{"formula": "trigonal Al2 Fe3 Pb1", "sg": "P-3m1", "xc": "PET-OMat-S (machine-learned potential)", "frequency of the lowest Γ-point optical mode (negative values denote imaginary frequencies) [cm⁻¹]": 133.3}
{"formula": "tetragonal Cl1 F1 Hg1 Tl2", "sg": "I-4m2", "xc": "r2SCAN meta-GGA", "atomic volume [A^3/atom]": 30.5}
{"formula": "tetragonal Ge2 Hf1 V2 Zr1", "sg": "I4mm", "case": "using the HfZrNb2Ge2 cell parameters", "xc": "r2SCAN meta-GGA", "average distance from each atom to its closest neighbor [Å]": 2.734, "mean distance between the vanadium site and the 8 closest atoms [Å]": 2.710}
{"formula": "PtNiCu2", "sg": "I4/mmm", "xc": "EAM (force field)", "atomic volume [A^3/atom]": 11.7}
{"formula": "trigonal Ag1 Ir2 Ru3", "sg": "P3m1", "xc": "DFT (PBEsol)", "formation energy per atom [eV per atom]": 0.14}
{"formula": "orthorhombic In1 Sc1 Se3 Zn1", "sg": "Cmcm", "case": "under biaxial strain of -1% in the (010) plane", "xc": "r2SCAN+rVV10", "E(ε) − E(0) [meV/atom]": 1.403, "average of the two in-plane principal stresses (tension taken as positive) [GPa]": -0.949}
{"formula": "orthorhombic Ca1 O4 Zn3", "sg": "Amm2", "xc": "DFT-LDA", "atomic volume [A^3/atom]": 13.1}
{"formula": "Hg2ZnSe2Te", "sg": "I-4m2", "xc": "PET-OMat-S (machine-learned potential)", "atomic volume [A^3/atom]": 30.1}
{"formula": "La2Ag2Al", "sg": "Immm", "xc": "DFT-LDA", "remark": "without LO-TO splitting", "highest optical phonon frequency at Γ [cm⁻¹]": 263}
{"formula": "CaHfCu4Al2", "sg": "P-6m2", "xc": "HSE06 hybrid DFT", "formation energy per atom [eV per atom]": -0.26}
{"formula": "BaAu2SnS4", "sg": "I222", "xc": "r2SCAN0", "computed minimum vertical band gap [eV]": 3.016}
{"formula": "orthorhombic Li3 Se2 Te2 V1", "sg": "Cmm2", "case": "using the Li3NbSe2Te2 cell parameters", "xc": "r2SCAN meta-GGA", "computed band-gap energy [eV]": 1.31}
{"formula": "cubic Cu1 Ga1 Rh1 Ti1", "sg": "F-43m", "case": "under biaxial strain of -1.2% in the (111) plane", "xc": "HSE06 hybrid DFT", "atomic volume [A^3/atom]": 13.7}
{"formula": "monoclinic Mg1 O3 Sn1", "sg": "P21/m", "xc": "r2SCAN meta-GGA", "frequency of the lowest Γ-point optical mode (negative values denote imaginary frequencies) [cm⁻¹]": 92.90}
{"formula": "rhombohedral As1 Hg1 Sb1", "sg": "R3m", "xc": "WC", "atomic volume [A^3/atom]": 24.1}
{"formula": "Na2ThAu2Se4", "sg": "C2/m", "xc": "r2SCAN meta-GGA", "formation energy per atom [eV per atom]": -1.11}
{"formula": "CaCd3Al", "sg": "I4mm", "case": "at 2 GPa", "xc": "TASK", "DOS near EF (about ±0.2 eV) [states/eV per atom]": 0.400}
{"formula": "hexagonal Al3 Pd2 Sc3 Si1", "sg": "P-62m", "xc": "HSE06 hybrid DFT", "bulk modulus B [GPa]": 109}
{"formula": "tetragonal Mo2 Ni1 Pt1", "sg": "P4/mmm", "xc": "DFT (PBEsol)", "atomic volume [A^3/atom]": 13.9}
{"formula": "tetragonal Rh1 V8", "sg": "I4/mmm", "case": "under uniaxial strain of +1.2% in the [001] direction", "xc": "HSE06 hybrid DFT", "DOS near EF (about ±0.2 eV) [states/eV per atom]": 0.779, "E(ε) − E(0) [meV/atom]": 1.330, "σ_uniaxial (tensile > 0) [GPa]": 3.096}
{"formula": "tetragonal Au3 Zr2", "sg": "P4/nmm", "xc": "r2SCAN meta-GGA", "frequency of the lowest Γ-point optical mode (negative values denote imaginary frequencies) [cm⁻¹]": 41.92}
{"formula": "rhombohedral Hg1 Mg1 S2", "sg": "R3m", "case": "at 2 GPa", "xc": "r2SCAN meta-GGA", "remark": "without LO-TO splitting", "highest optical phonon frequency at Γ [cm⁻¹]": 351}
{"formula": "rhombohedral Ba2 Ge1 I6", "sg": "R-3m", "xc": "r2SCAN+D3(BJ)", "atomic volume [A^3/atom]": 46.3}
{"formula": "orthorhombic Ba1 N8 O1 Si6", "sg": "Imm2", "case": "under biaxial strain of -2.4% in the (001) plane", "xc": "DFT (PBEsol)", "atomic volume [A^3/atom]": 11.5}